DFT results

Pt2Si [I4/mmm], interstitial C
functional: RPBE
remark: not checked against measurements; a host atom left its site as it relaxed
relative formation energy of C (most stable site = 0) under extreme Pt-rich conditions, at which a native defect forms at no energy cost: 0.85 eV
relative formation energy of C (most stable site = 0) under extreme Si-rich conditions, at which a native defect forms at no energy cost: 0.79 eV
formation energy relative to the most stable C site, at the midpoint of the chemical potential range: 0.10 eV

amorphous SiO2 surface bearing 4.1 OH groups per nm², MoCl5 adsorbed on a full inhibitor layer of butanoic acid (bound by nPrCOOH + OH* → C4H7O2* + H2O; 3.4 per nm²), less one molecule per cell,, 1.45 nm² cell, gas at 10 Pa
functional: transition-state theory on optB88-vdW//r2SCAN+rVV10
remark: not checked against measurements; one patch of a glass that a learned potential made; the slab has a lower form; with estimated vibrations
common logarithm of the fraction of sites occupied by the intact molecule at equilibrium at 400 °C, disregarding reactions: -4.2

an adatom of N on free-standing monolayer 2H-MoS2
functional: dielectric-dependent range-separated hybrid r2SCAN
ground-state charge for electron chemical potential at midgap: 0.00 e
upper limit of the stable charge-state range: 1 e
lower end of the range of stable charges: -1 e

reaction Al(MeCp)Cl* → Al(MeCp)* + Cl* on Al/Sc-terminated Al3Sc(111)
functional: harmonic transition-state theory on optB88-vdW//rev-vdW-DF2
remark: the same calculation in rev-vdW-DF2 missed its lab check on barriers
log10 k_fwd (s⁻¹) at 200 °C: 11.5
log10 k_fwd (s⁻¹) at 300 °C: 11.7
log10 k_fwd (s⁻¹) at 400 °C: 11.9
log₁₀(k_−1/s⁻¹), reverse step, per site with θ = 1 for each reacting adsorbate, T = 300 °C: 10.8

gaseous WI6, name: tungsten hexaiodide
functional: ωB97X-D3(BJ)
remark: the neutral has a lower form
W(center)–I(ligand) distance: 2.627 Å
smallest iodine–tungsten–iodine angle: 90 deg
largest I–W–I bond angle: 180 deg

MoOF4 + SiH2Cl2 → Mo(SiH2ClO)ClF4 (addition, gas phase)
functional: transition-state theory with Eckart tunneling on ωB97M-V//ωB97X-D3(BJ)
remark: not checked against measurements; may be far slower at low pressure
log10 of the reaction efficiency k/k_coll at 100 °C in the high-pressure limit: -22.4
log10 of the reaction efficiency k/k_coll at 200 °C in the high-pressure limit: -18.8
log10 of the reaction efficiency k/k_coll at 300 °C in the high-pressure limit: -16.5
log10 of the reaction efficiency k/k_coll at 400 °C in the high-pressure limit: -14.8

gas-phase dissociative electron attachment e⁻ + Ta(NtBu)(OH) → Ta(NtBu)⁻ + OH
functional: ωB97M-V//ωB97X-D3(BJ)
remark: not checked against measurements; spin-contaminated
E_th (thermochemical, 0 K): 4.71 eV

intermediate of the gas-phase reaction HfCp2Cl2 + HOSiH2OSiH2OH → Hf(OSiH2OSiH2OH)CpCl2 + CpH, singlet, whose only reacting bonds are the old H-O and the new Hf-O and the new H-C; path: direct proton transfer from the second OH; second reactant: a molecular model of a pair of neighbouring silanols; surface modeled: silica
functional: PW6B95-D3(BJ)//ωB97X-D3(BJ)
remark: not checked against measurements
H_rel (298 K, separated reactants as zero): -69.6 kJ/mol